Formula; Space group; Theory; Result
Y4GaGe3; Pmm2; r²SCAN; enthalpy of formation -0.9 eV atom⁻¹
Cu2CdO4; I41/a; r²SCANh; total (electronic + ionic) dielectric constant 12
CaMnFeSi2; I-4m2; r²SCAN; "shear modulus 63 GPa; Young's modulus 152 GPa"
Ba₆Sb₃O; No. 36; r²SCAN+rVV10; enthalpy of formation -1.5 eV atom⁻¹